DFT results

Q: What does rev-vdW-DF2 give for the reaction Ir(acac)(CO)2* → Ir(CO)2* + acac* on Ir(211) precovered with 7.7 NH per nm² (1.82 nm² cell, acac: acetylacetonate) (remark: this method missed its lab check on clean surfaces' barriers)?
A: The transition-state energy referenced to the vapour-phase reactant is -1.86 eV and the ΔE$_{TS}$ relative to the clean surface (gas-phase reference for both) is 2.44 eV.

Task: estimate the RPBE//rev-vdW-DF2 result for the reaction SiHCl3* → SiCl3* + H* on Si-terminated PtSi(011) (axes b < a < c) precovered with 3.8 PF3 per nm² (surface cell area 1.58 nm²) (remark: the layer has a lower arrangement that the search missed).
Answer: transition-state energy referenced to the vapour-phase reactant 1.31 eV and ΔE$_{TS}$ relative to the clean surface (gas-phase reference for both) 0.74 eV

Q: What does RPBE//rev-vdW-DF2 give for the dissociation of adsorbed MoO$_{2}$F$_{2}$ into adsorbed MoOF$_{2}$ and O on O-precovered Mo(110) (10.7 O atoms per nm²) (surface cell area 1.12 nm²) (remark: the layer has a lower arrangement that the search missed; the barrier may be far too high, as the path may not begin at the reactant's lowest pose; the layer rearranges into a higher form than its reference, and a lower one may exist)?
A: The transition-state energy referenced to the vapour-phase reactant is 0.38 eV.

Task: estimate the RPBE//rev-vdW-DF2 result for the TiSi(210) surface reaction CH$_{3}$CH$_{2}$CH$_{2}$CH$_{3}$* → CH$_{3}$CH$_{2}$CH$_{2}$CH$_{2}$* + H* (Si-terminated slab, cell edges b < c < a).
Answer: transition-state energy referenced to the vapour-phase reactant 1.65 eV